1. 180° domain wall on the (010) plane of Pca2_1 ZrO2, tetragonal pattern unchanged across the wall, polar layers lined up, nonpolar axes a and b strained by -1.5% and 0%, respectively: LDA on r2SCAN+rVV10 geometries (remark: not checked against measurements; may be far too low, as this method favours a form midway through the step) barrier for the whole wall to move one step, with oxygen staying in its cation tetrahedron 20.7 mJ/m²